At the DFT-r2SCAN level, rhombohedral ScAlB₂O₆ (R-3) shows a ΔHf of -3.12 eV/atom.
According to DFT-r2SCAN, orthorhombic Ga₈Cu₃Mg₃ (Immm) has a ΔHf of -0.13 eV/atom.
According to DFT-r2SCAN, Ti3Co2Ga3 (P-62m) has a ΔHf of -0.48 eV/atom.
According to DFT-r2SCAN, AlB2-type ScB2 (P6/mmm) has a ΔHf of -0.91 eV/atom. In the lab, ScB2 (P6/mmm) shows a formation enthalpy of -63.3 kcal/mol, or -0.915 eV/atom (298 K).
According to r2SCAN+rVV10, orthorhombic SnGaCuS₄ (Imma) has a ΔHf of -0.59 eV/atom.
According to DFT-r2SCAN, monoclinic ZrAg₃F₇ (Cm) has a ΔHf of -2.50 eV/atom.
According to DFT-r2SCAN, trigonal Sc₃Sb₂S (P-3m1) has a ΔHf of -1.40 eV/atom.
At the r2SCAN+U level, WMoO4 (Cmmm) shows a ΔHf of -2.11 eV/atom.